Computed values

Task: estimate the r2SCAN+rVV10 result for a neutral vacancy on the Fe sublattice in ZrFeCo4 in #216 (relative to the pure elements, supercell of 24 atoms).
Answer: ΔEf 2.15 eV

Task: estimate the HISS+SOC result for the (001) surface plane of TaIrO4 in #12 (film thickness 12.7 Å).
Answer: calculated Eg (direct) 2.916 eV

Task: estimate the GGA-PBEsol result for the (11-20) surface plane of TaVN in #156 (film thickness 7.5 Å).
Answer: E_vac − EF 3.71 eV

Q: What does HSE give for the (100) surface plane of BaAg4Sb2 in #136 (film thickness 4.2 Å)?
A: The electronic DOS in a window of about ±0.2 eV centered on the Fermi energy is 0.207 states/eV per atom.

Q: What does mBJ give for a substitutional W impurity at the Ge site in GeCu2O4 in #70 (1-in-4 replacement)?
A: The net spin magnetisation per cell is 0.059 μ_B and the largest local spin magnetic moment μ_spin is 0.680 μ_B.

Q: What does GGA-PBEsol give for a substitutional Zr impurity at the Cd site in sphalerite-type cadmium(II) selenide (1-in-16 replacement) (remark: doubtful: the moment doesn't fit the electron count, so bands are partly filled on this k-mesh)?
A: The net spin magnetisation per cell is 1.037 μ_B and the largest local spin magnetic moment μ_spin is 0.534 μ_B.

Q: What does GGA-PBEsol give for Au substituting for Ni in ZrNi2Si2 in I4/mmm (1 in 10)?
A: The electronic DOS in a window of about ±0.4 eV centered on the Fermi energy is 0.569 states/eV per atom.

Q: What does PET-OMAD-S (machine-learned potential) give for the (010) surface plane of Ta3W2Mo in #65 (film thickness 13.6 Å)?
A: The surface energy γ is 3.00 J/m^2.

Task: estimate the r2SCAN+SOC result for Hf4CuGa in P4/mcc.
Answer: electronic DOS in a window of about ±0.4 eV centered on the Fermi energy 1.038 states/eV per atom

Task: estimate the r2SCAN+rVV10 result for CoCu2 in P-6m2 (remark: doubtful: it includes the strain energy of another functional's geometry).
Answer: enthalpy of formation 0.09 eV/atom

Q: What does GGA-PBEsol give for a slab model of the (010) surface of CaAuZn2 (approximately 10 Å thick, indexed in the ordered unit cell, with Mg on the outermost Ca sites) (remark: doubtful)?
A: The electronic DOS in a window of about ±0.2 eV centered on the Fermi energy is 0.487 states/eV per atom.

Task: estimate the LDA result for a substitutional Cd impurity at the Sb site (site 3 of 3) in hexagonal Sb2Te in #164 (1-in-24 replacement).
Answer: substitutional energy 0.60 eV

Q: What does r²SCAN give for the (100) surface plane of MoRu in #5 (film thickness 3.5 Å)?
A: The mean nearest-neighbor separation is 2.384 Å, the geometric slab thickness excluding atomic radii is 2.121 Å and the minimum interatomic distance is 2.309 Å.

Q: What does HSE give for ZrNb2MoS8 in #156?
A: The electronic DOS in a window of about ±0.4 eV centered on the Fermi energy is 0.198 states/eV per atom, the spin polarization P close to the Fermi level is -46.78 % and the largest local spin magnetic moment μ_spin is 0.586 μ_B.

Task: estimate the PET-MAD-S 1.6 (machine-learned potential) result for Sr3Au2In7 in #12.
Answer: bulk modulus K 47 GPa

Q: What does GW (G₀W₀@r2SCAN) give for Ba2MgH6 in #225?
A: The calculated maximum gap around the Fermi energy is 4.109 eV and the calculated energy separation between the highest filled and lowest empty states is 4.109 eV.

Task: estimate the GGA-PBEsol result for the (010) surface plane of Fe4Ni5 in #71 (film thickness 17.6 Å).
Answer: mean nearest-neighbor separation 2.404 Å and minimum interatomic distance 2.323 Å

Task: estimate the GGA-PBEsol result for Sr2Ag6Sn in #164.
Answer: electronic DOS in a window of about ±0.2 eV centered on the Fermi energy 0.445 states/eV per atom, VRH shear modulus G 8.56 GPa, Young's modulus E in the Hill approximation 24.61 GPa, elastic tensor component C11 82.55 GPa, elastic tensor component C12 48.25 GPa and elastic tensor component C13 61.10 GPa

Q: What does r²SCAN give for Hf4Al2S in #2?
A: The electronic DOS in a window of about ±0.4 eV centered on the Fermi energy is 0.468 states/eV per atom.

Task: estimate the WC result for MgCdZn4S2Se4 in #1.
Answer: enthalpy of formation -0.74 eV/atom

Task: estimate the GGA-PBEsol result for Ga2Al2NP3 in #156.
Answer: enthalpy of formation -0.43 eV/atom

Task: estimate the r²SCAN result for Ag2SnBiTe4 in #10.
Answer: a-axis length 7.443 Å, unit-cell edge length b 4.342 Å and cell parameter along the c axis 7.547 Å

Q: What does GGA-PBEsol give for the (10-11) surface plane of Rh4Co in #166 (film thickness 9.2 Å)?
A: The calculated Eg is 0.00 eV.

Task: estimate the SOGGA result for the (100) surface of Ti4CrGa3 in I4/mmm (10.7 Å film) (remark: doubtful: it includes the strain energy of another functional's geometry).
Answer: surface energy γ 2.06 J/m^2